CdV3PbO9 (#9) by DFT (r2SCAN) -> largest single-site spin moment (m_max) 1.000 Bohr magnetons
Ag6GeCrS8 (Pm), -2% biaxial strain in the (010) plane by hybrid DFT (HSE06) -> calculated Eg (direct) 1.060 eV
NaLiBa2Pd2H6 (#164) by PET-OMat-S (machine-learned potential) -> E_form -0.45 eV/atom
ScPb2TaO6 (#25), ε_biax = -2% in the (001) plane by DFT-PBEsol (remark: doubtful) -> hole effective mass (harmonic mean over directions) 0.535 mₑ
BaYCu2O5 (#123), (001)-plane biaxial strain: -2.25%, cell clamped out of plane by DFT-PBE -> density of states within about 0.2 eV of the Fermi energy 0.475 states/eV per atom, average in-plane stress (tensile positive) -9.720 GPa
PbSiO3 (Pm-3m), -1.6% biaxial strain in the (111) plane by PBE+SOC -> calculated Eg (direct) 2.930 eV
tungsten disulfide, two-dimensional (2D) nanosheet, in-plane εxx = εyy = +1% by DFT-PBE -> strain energy 2.502 meV atom⁻¹, mean in-plane 2D stress (positive = tensile) 1.516 N/m
W3HfS8 (#187) by PBE+D3(BJ) -> volume 18.3 Å³/atom